LAK on r2SCAN geometries gives an O atom (bonded to 2 In, 1 Ga and 1 Zn; 2.84 Å from the defect) at interstitial H (charge -1; as H on metal; nearest metals Ga at 1.6 Å, In at 2.0 Å, Ga at 2.9 Å, Ga at 3.1 Å and Ga at 3.1 Å) in low-density a-InGaZnO₄ model with ρ = 5.24 g·cm⁻³ (remark: such values missed their lab check; a learned potential made the glass; usually not the lowest form at this charge) a ¹⁷O quadrupolar coupling constant C_Q of 2.12 MHz.